DFT results

At the DFT-HSE06 level, Ba3SrO4 (Cmmm) shows a bulk modulus of 79 GPa.
At the DFT-r2SCAN level, Sn substituting for Al (site 2 of 3) in Ti2Cu3Al3 (Pmmm) (1 in 12) shows a lattice constant a of 3.863 Å, a lattice constant b of 3.910 Å, a lattice constant c of 7.581 Å, a mean distance from the doped site to its 12 nearest neighbours of 2.788 Å and a change in volume per atom of 1.458 %.
According to DFT-r2SCAN, a film with its surfaces parallel to the (110) planes of Ba$_{5}$Mg$_{4}$Ga (around 9 Å thick, {110} surface in the parent cubic setting, substitutional Sn on the outermost Ga sites) has a density of states within about 0.2 eV of the Fermi level of 0.947 states/eV per atom.
At the DFT-PBEsol level, the monoclinic HfSnSe$_{2}$Te$_{2}$(0 1 0) surface (C2/m) (t$_{film}$ = 7.7 Å) shows an ionization potential of 5.25 eV.
According to DFT-HSE06, a neutral vacancy on the nitrogen sublattice ($\mathrm{V_{N}}$) (site 1 of 5) in monoclinic Hf$_{6}$Zr$_{2}$C$_{3}$N$_{5}$ (Cm) (48-atom cell, μ$_{i}$ = μ$_{i}$(pure element)) (remark: doubtful: it includes the strain energy of another functional's geometry) has a defect formation energy of 3.36 eV.
According to SevenNet-l3i5 (machine-learned potential), monoclinic HfTiNi$_{2}$SiGe (Cm) has a transverse speed of sound in a polycrystal of 2.375 km/s and an elastic Debye temperature of 319.2 K.
According to DFT-r2SCAN, Ba3Mg3CuAu2 (P-62m) has a density of states within about 0.4 eV of the Fermi level of 0.665 states/eV per atom and an energy of mixing from BaMgAu and BaMgCu in the P-62m structure of -1.541 meV/atom.
At the r2SCAN+rVV10 level, the tetragonal TiTaNiAu(1 1 0) surface (P4mm) (t$_{film}$ = 6.7 Å) shows a work function of 4.56 eV.
According to r2SCAN+SOC, Sc8In2AlGa (Imm2) has a density of states within about 0.4 eV of the Fermi level of 1.069 states/eV per atom.
According to r2SCAN+D3(BJ), a neutral Te vacancy (next to 1 Pt and 2 V) in a sheet of PtV2Te6 (27-atom cell) has a density of states within about 0.4 eV of the Fermi level of 0.403 states/eV per atom, a spin polarisation near the Fermi level of 51.56 % and a largest spin moment on one atom of 1.896 μB.
At the DFT-r2SCAN level, trigonal Hf$_{3}$ZrW$_{2}$Si$_{6}$C$_{12}$ (P31m) shows a density of states within about 0.4 eV of the Fermi level of 0.231 states/eV per atom and an energy of mixing from HfZrSi2C4 and HfWSi2C4 in the P3m1 structure of -9.646 meV/atom.
According to DFT-HSE06, Co substituting for Au in BaLaAuTe3 (Cmcm) (1 in 6) (remark: doubtful: it includes the strain energy of another functional's geometry) has a substitution energy of -0.13 eV.